Computed values

Formula & Space group & Theory & Result \\
\hline
Ca6N3IBr2 & P-3m1 & r2SCAN & elastic constant C$_{11}$ 126 GPa; elastic constant C$_{12}$ 37.1 GPa; elastic constant C$_{13}$ 25.6 GPa; elastic constant C$_{33}$ 106 GPa; elastic constant C$_{44}$ 32.1 GPa; elastic constant C$_{14}$ -3.6 GPa \\
ScTiFeCo & F-43m & r2SCAN & shear modulus G 73.2 GPa; Young's modulus 183 GPa; Poisson's ratio (μ) 0.25; ρ 6.14 g/cm3; incompressibility K 124 GPa; A$_U$ 0.26 \\
BeFrCl$_3$ & C2/m & HSE06 & calculated direct band gap 7.06 eV; calculated band gap with SOC 6.94 eV; calculated smallest direct gap including spin–orbit coupling (SOC) 7.00 eV \\
Ni$_4$Hf$_3$Si$_4$ & Immm & r2SCAN & elastic constant C$_{44}$ 117 GPa; elastic constant C$_{55}$ 115 GPa; elastic constant C$_{66}$ 143 GPa \\